With DFT (PBE), we obtain for BiRb2K (F-43m) a G$_{H}$ of 5.24 GPa, a VRH Young's modulus of 13.48 GPa, a Γ-point frequency of the computational cell's topmost phonon branch of 92.39 cm-1 and a Poisson's ratio (Hill) of 0.285.